formula & space group & method & result \\
\hline
Na6I5Br & C2/m, no. 12 & r²SCAN+rVV10 & nearest-neighbour bond length d(Na–Br) 3.04 Å; nearest-neighbour bond length d(Na–I) 3.15 Å \\
Y-Cu-Ga compound Y3Cu2Ga7 & R-3m, no. 166 & r2SCAN & nearest-neighbour bond length d(Cu–Ga) 2.49 Å; shortest Ga–Ga bond length 2.63 Å; nearest-neighbour bond length d(Y–Cu) 3.13 Å; nearest-neighbour bond length d(Y–Ga) 3.13 Å \\
Pt-Cr-Al compound Pt2CrAl & I4/mmm, no. 139 & r2SCAN & nearest-neighbour bond length d(Pt–Al) 2.69 Å; nearest-neighbour bond length d(Pt–Cr) 2.69 Å \\
Nb-W-Ir-Pt compound NbWIrPt & Pmmm, no. 47 & r2SCAN & nearest-neighbour bond length d(Ir–Pt) 2.78 Å; nearest-neighbour bond length d(Nb–W) 2.78 Å \\
La4SnTe3 (lanthanum tin telluride) & I4/mmm, no. 139 & r²SCAN+rVV10 & nearest-neighbour bond length d(La–Sn) 3.19 Å; nearest-neighbour bond length d(La–Te) 3.25 Å \\
Na2VAs2 (sodium vanadium arsenide) & Ibam, no. 72 & r2SCAN & nearest-neighbour bond length d(V–As) 2.40 Å; nearest-neighbour bond length d(Na–As) 3.02 Å \\
Mg-Pd-Pt compound MgPd4Pt3 & C2/m, no. 12 & r2SCAN & nearest-neighbour bond length d(Mg–Pd) 2.73 Å; nearest-neighbour bond length d(Pd–Pt) 2.74 Å \\
La-Ir compound La4Ir3 & C2/m, no. 12 & r2SCAN & nearest-neighbour bond length d(La–Ir) 2.80 Å \\
RaAs3 (radium arsenide) & C2/m, no. 12 & r²SCAN+rVV10 & shortest As–As bond length 2.45 Å; nearest-neighbour bond length d(Ra–As) 3.35 Å \\
YSc2GaO (yttrium scandium gallium oxide) & P4/mmm, no. 123 & r2SCAN & nearest-neighbour bond length d(Sc–O) 2.19 Å; nearest-neighbour bond length d(Y–O) 2.32 Å; nearest-neighbour bond length d(Y–Ga) 3.10 Å \\
rhombohedral trimethylindium (C3H9In) & - & r²SCAN+rVV10 & nearest-neighbour bond length d(C–H) 1.09 Å; nearest-neighbour bond length d(In–C) 2.17 Å \\
Ca3Sn2N2 (calcium tin nitride) & I4/mmm, no. 139 & r2SCAN & nearest-neighbour bond length d(Sn–N) 2.06 Å; nearest-neighbour bond length d(Ca–N) 2.38 Å; nearest-neighbour bond length d(Ca–Sn) 3.30 Å \\